Computed values

Calculations on a Ti_{Hf}-Si_{Hf} pair in polar orthorhombic HfO2 in Pca21 (charge +1, spin 1/2, about C1 symmetry, nucleus: Hf with 7 O at 2.00 to 2.58 Å, 2.58 Å from the atom with the most spin) with DD-PBE0 on HSE06 geometries (remark: a lower, rearranged state exists; the electron may be partly the host's own) yield a net spin within the atom's Voronoi cell of -0.003 electrons.
With RPBE//r2SCAN+rVV10, we obtain for the reaction 1/2 Br2(g) → Br(surface) on Br-covered Mo(211) at a coverage of 1.0 Br atoms/nm², starting from the clean surface (A = 0.97 nm² per surface cell) (remark: r2SCAN+rVV10 missed its lab check; r2SCAN+rVV10's magnetism here may be an artefact) a cumulative average reaction energy up to this coverage, starting from zero of -2.65 eV.